First-principles data

At the CCSD(T)//ωB97X-D3(BJ) level, the gas-phase dissociative electron attachment e⁻ + AlMeI2 → AlI2⁻ + CH3 (remark: not checked against measurements) shows a thermochemical threshold energy at 0 K of 0.76 eV.
According to ωB97M-V//ωB97X-D3(BJ), the gas-phase DI channel e⁻ + TaFCl3 → 2e⁻ + TaFCl2⁺ + Cl (remark: not checked against measurements) has a thermochemical threshold energy at 0 K of 12.07 eV.
At the r²SCAN-D4//ωB97X-D3(BJ) level, dissociative electron attachment to gas-phase InCl2(OH2) producing InCl2⁻ and H2O (remark: not checked against measurements) shows a thermochemical threshold energy at 0 K of -2.54 eV.
At the B2GP-PLYP-D3(BJ)//ωB97X-D3(BJ) level, the gas-phase dissociative ionization e⁻ + Ga(EtCp)Me → Ga(EtCp) + CH3⁺ + 2 e⁻ (remark: not checked against measurements) shows a thermochemical threshold energy at 0 K of 10.05 eV.